Calculated properties

## TlAg2InCl6 (space group R3)
r2SCAN+rVV10 results
electron density of states mass: 1.2 m_e
effective density of conduction states at 300 K: 3.5e+19 per cm³
distance to the next conduction band: 1.20 eV
hole mass: 1.9 m_e
hole density of states mass: 5.7 m_e
effective density of valence states at 300 K: 3.4e+20 per cm³